Calculated properties

Task: estimate the DFT-PBEsol result for I2K2Na2O in I4/mmm, #139.
Answer: lattice parameter a 5.235 Å, cell parameter along the c axis 15.51 Å, ρ 3.078 g/cm^3, mean distance to the closest neighbouring atom 2.587 Å, minimum first-shell coordination distance d_min of I 3.099 Å and distance from I to its farthest first-shell neighbor 3.099 Å

Task: estimate the DFT-PBEsol result for CGe3Si2 in Imm2, #44 (at 5 GPa).
Answer: lattice parameter a 3.558 Å, b-axis lattice constant 3.651 Å, cell parameter along the c axis 15.54 Å, ρ 4.706 g/cm^3, mean distance to the closest neighbouring atom 2.167 Å and minimum first-shell coordination distance d_min of Si 2.002 Å